Simulation summary

Formula & System & Method & Remark & Result \\
\hline
unsupported ($\bar{1}$11) nanosheet comprising 5 cationic layers of m-ZrO$_2$ (P21/c) & pristine surfaces, ε$_{biaxial}$ = +1.5% & r2SCAN+rVV10 & not checked against measurements & E$_{surf}$ (mean of both faces, relative to the equally strained crystal) 1.41 J/m²; total energy minus that of the strain-free bulk P21/c structure 421.0 meV per cation; energy of the equally strained parent crystal relative to the unstrained bulk monoclinic (P21/c) phase 18.4 meV per cation; absolute vacuum-level difference between the two surfaces 0.00 eV \\
a free-standing (101) film of 8 cation layers cut from polar orthorhombic (Pca21) HfO2 & polar axis c, 1×2 cell, with 1 × (O²⁻ added on the positive face and O²⁻ taken off on the negative face) per 73 Å² cell & r2SCAN on r2SCAN+rVV10 geometries & not checked against measurements & E$_{surf}$ (mean of both faces) 1.91 J/m²; energy measured from that of the bulk P21/c monoclinic structure 602.5 meV per cation; bulk energy of the parent phase with respect to monoclinic P21/c bulk 61.7 meV per cation; reaction energy per pair of charges placed on the surfaces, relative to the clean slab (negative if favourable) -1.759 eV; vacuum level difference between the polar faces (positive minus negative) 0.63 eV \\
unsupported (011) nanosheet comprising 8 cationic layers of m-Hf$_{0.5}$Zr$_{0.5}$O$_2$ (P21/c) & alternating Hf/Zr atomic layers, clean surfaces & PBEsol on r2SCAN+rVV10 geometries & not checked against measurements & E$_{surf}$ (mean of both faces) 1.56 J/m²; energy measured from that of the bulk P21/c monoclinic structure 457.2 meV per cation; absolute vacuum-level difference between the two surfaces 0.00 eV \\